Simulation summary

Calculations on Au substituting for Pd (site 3 of 3) in La2Pd4InSi3 [P-4m2] (1 in 16) with PBEsol yield a substitution energy of 0.42 eV.